According to HSE06 hybrid DFT, Sr3CaTiO6 [R-3c] has an electronic band gap at the HSE06 level of 4.65 eV. At the HSE06 hybrid DFT level, LiBa2OsO6 [Fm-3m] shows an electronic band gap at the HSE06 level of 1.06 eV. According to HSE06 hybrid DFT, ZnMn4S5 [R3m] has an electronic band gap at the HSE06 level of 3.35 eV. At the HSE06 hybrid DFT level, K3Cr2AgAs4 [C2/m] shows an electronic band gap at the HSE06 level of 0.92 eV. At the HSE06 hybrid DFT level, FeS2O7 [C2] shows an electronic band gap at the HSE06 level of 4.21 eV. At the HSE06 hybrid DFT level, TlVCl3 [P6_3/mmc] shows an electronic band gap at the HSE06 level of 3.48 eV. According to HSE06 hybrid DFT, VWO4 [Cmmm] has an electronic band gap at the HSE06 level of 1.10 eV. At the HSE06 hybrid DFT level, Be2MnI6 [Ibam] shows an electronic band gap at the HSE06 level of 4.10 eV. According to HSE06 hybrid DFT, CrCl [Fm-3m] has an electronic band gap at the HSE06 level of 0.06 eV. At the HSE06 hybrid DFT level, NaMnRuBr6 [P312] shows an electronic band gap at the HSE06 level of 1.63 eV. According to HSE06 hybrid DFT, Zr13Co14Sn7Te6 [R3] has an electronic band gap at the HSE06 level of 1.05 eV. At the HSE06 hybrid DFT level, NaCoN [P4_2/mmc] shows an electronic band gap at the HSE06 level of 1.90 eV. According to HSE06 hybrid DFT, CuMnO2 [P4_2/mmc] has an electronic band gap at the HSE06 level of 1.47 eV. According to HSE06 hybrid DFT, Ce2U5O13 [R-3m] has an electronic band gap at the HSE06 level of 2.22 eV. According to HSE06 hybrid DFT, AgCoF3 [R-3] has an electronic band gap at the HSE06 level of 2.79 eV. According to HSE06 hybrid DFT, RaLuCuSe3 [Cmcm] has an electronic band gap at the HSE06 level of 1.84 eV.